Within r2SCAN+rVV10, ZrNa2TeSe2 (C2/m, No. 12) is found to have an energy spacing of the two uppermost valence bands of 0.17 eV.

TlHSeO3 (P-1, No. 2) was studied in DFT (r2SCAN), where its energy spacing of the two uppermost valence bands equals 0.54 eV.

Within r2SCAN+rVV10, NH4CaBr3 (Pnma, No. 62) is found to have an energy spacing of the two uppermost valence bands of 0.00 eV.

Within r2SCAN+rVV10, TiLaTlO4 (P4/nmm, No. 129) is found to have an energy spacing of the two uppermost valence bands of 0.02 eV.